Computed values

With r2SCAN+D3(BJ), we obtain for cinnabar-type mercuric selenide a lattice constant a of 4.320 Å and a unit-cell parameter c of 9.822 Å.
Calculations on Pt₈Te [I4/mmm] with PET-OMat-S (machine-learned potential) yield a polycrystalline shear modulus in the Voigt-Reuss-Hill approximation of 25.84 GPa, a Hill-averaged Young's modulus of 74.38 GPa, an elastic stiffness c11 of 276.3 GPa, an elastic stiffness c12 of 147.7 GPa, an elastic stiffness c13 of 193.7 GPa and an elastic stiffness c33 of 224.1 GPa.
Calculations on a (110)-oriented Sr₂Ca surface [I4/mmm] (thickness t = 5.8 Å) with PBEsol yield a WF of 2.47 eV.
With PBEsol, we obtain for In2GaB7N10 [P1] (remark: doubtful: it relaxed to a cell whose proportions differ from the given one's by over 8%) a formation energy referenced to the Cm phases of InGa₄N₅ and InB₄N₅ of 55.15 meV/atom and a hole effective mass (harmonic mean over directions) of 1.184 m₀.
Calculations on a (010)-oriented HgZnS₂ surface [Cm] (thickness t = 9.8 Å) with GAM yield an ionization potential (IP) of 5.90 eV.
With PBEsol, we obtain for a beryllium atom occupying a silver lattice site in L12 Ag₃In (1 out of 24) an electronic density of states near the Fermi level (within about 0.4 eV) of 0.297 states/eV per atom.
Calculations on a (100)-oriented PtNi₃ surface [I4/mmm] (thickness t = 5.4 Å) with r2SCAN yield an electronic density of states near the Fermi level (within about 0.2 eV) of 1.263 states/eV per atom, a spin polarisation in the vicinity of the Fermi level of -78.67 % and a maximum local spin moment of 0.974 μB.
Calculations on a cobalt atom occupying an indium lattice site in zinc-blende indium(III) antimonide [F-43m] (1 out of 16) with PBEsol (remark: doubtful: the moment doesn't fit the electron count, so bands are partly filled on this k-mesh) yield a net μ_spin per cell of 2.889 μB and a maximum local spin moment of 1.590 μB.
Calculations on a (110)-oriented K₃BP₂ surface [C2/c] (thickness t = 6.2 Å) with HISS yield an ionization potential (IP) of 3.36 eV.
Calculations on a (010)-oriented SrMgZn₂F₈ surface [Cmmm] (thickness t = 3.5 Å) with r2SCAN yield a surface formation energy of 0.69 J/m^2.
With HSE06, we obtain for a scandium atom occupying a hafnium lattice site in HfNiCuIn [F-43m] (1 out of 8) (remark: doubtful: it includes the strain energy of another functional's geometry) a substitutional energy of -0.30 eV.
With MACE-MPA-0 (machine-learned potential), we obtain for LaIn₆ [P4/nbm] (remark: without LO-TO splitting) a top zone-centre optical mode of 169 cm-1.